First-principles data

formula; theory; remark; result
Nb(110) deposited on Ca-terminated CaZrO3(010) (orthorhombic perovskite structure); r2SCAN+rVV10 with HSE06 band edges; -; barrier height Φ_Bn 1.07 eV
P63/mmc Sm(0001) on Pnma LaAsTe(101); r2SCAN+rVV10 with HSE06 band edges; "this method failed a lab check: a barrier's change between two metals on one substrate; 4f levels left out"; "barrier height Φ_Bn 0.0573 eV; barrier height Φ_Bp 0.398 eV"
I41/amd MoB(001) on Fm-3m MgO(100); r2SCAN+rVV10 with HSE06 band edges; this method failed a lab check: a barrier's change between two metals on one substrate; "barrier height Φ_Bn 3.69 eV; barrier height Φ_Bp 3.00 eV"
cubic MgS(100) contacted by hexagonal NiSb(10-10); r2SCAN+rVV10 with HSE06 band edges; this method failed a lab check: a barrier's change between two metals on one substrate; "barrier height Φ_Bn 2.21 eV; barrier height Φ_Bp 1.62 eV"